First-principles data

Calculations on MgCp2 adsorbed on α-cristobalite SiO2(101) with 4.9 single silanols per nm² (molecularly adsorbed at 0.61 per nm²) with rev-vdW-DF2//r²SCAN+rVV10 (remark: the same calculation in r2SCAN+rVV10 missed its lab check; partly dissociated, with a bond stretched by over 18%) yield an adsorption energy, defined as E(adsorbate/surface) − E(surface) − E(free adsorbate) of -0.74 eV.
Calculations on Br2 on amorphous Al2O3 with 7.2 OH/nm² (molecularly adsorbed at 0.90 per nm²) with rev-vdW-DF2//r²SCAN+rVV10 (remark: not checked against measurements; one small patch, and a learned potential made the glass; the surface is metastable, as it has a lower form; a bond of the surface opens) yield an adsorption energy, defined as E(adsorbate/surface) − E(surface) − E(free adsorbate) of -0.90 eV.
Calculations on O2 on Ir(211) with r²SCAN+rVV10//rev-vdW-DF2 (remark: the same calculation in rev-vdW-DF2 missed its lab check) yield an energy of adsorption (negative = exothermic) of -2.52 eV and a reaction energy of formation from gaseous H2O and gaseous H2 of 2.44 eV.
With HSE06-D3//r²SCAN+rVV10, we obtain for SiMe3Cl adsorbed on diamond(100)-(2×1), with one H on each dimer atom (coverage 0.99 per nm², intact) (remark: not checked against measurements) an adsorption energy, defined as E(adsorbate/surface) − E(surface) − E(free adsorbate) of -0.40 eV.
Calculations on MoF6 on chlorinated monoclinic HfO2(-111) with 2.3 terminal and 6.9 bridging Cl per nm² (molecularly adsorbed at 0.76 per nm²) with RPBE-D3//r²SCAN+rVV10 (remark: not checked against measurements) yield an adsorption energy, defined as E(adsorbate/surface) − E(surface) − E(free adsorbate) of -0.30 eV.
Calculations on 1,3-dimethylimidazol-2-ylidene adsorbed on bare RuO2(110) (coverage 0.85 per nm², intact) with rev-vdW-DF2 (remark: the same calculation in r2SCAN+rVV10 missed its lab check) yield an adsorption energy, defined as E(adsorbate/surface) − E(surface) − E(free adsorbate) of -3.01 eV.
Calculations on OCHNCO adsorbed on Cu(111) with r²SCAN+rVV10//rev-vdW-DF2 (remark: the same calculation in rev-vdW-DF2 missed its lab check) yield an energy of adsorption (negative = exothermic) of -1.29 eV and a reaction energy of formation from gaseous H2O, CH4, NH3 and H2 of 4.55 eV.
Calculations on MoF5 on Si-terminated Mo5Si3(110) with r²SCAN+rVV10//rev-vdW-DF2 (remark: the same calculation in rev-vdW-DF2 missed its lab check; some starts fell apart, so it may be short-lived) yield an energy of adsorption (negative = exothermic) of -2.86 eV and a formation energy E_f with respect to solid molybdenum and gaseous HF and H2 of -3.72 eV.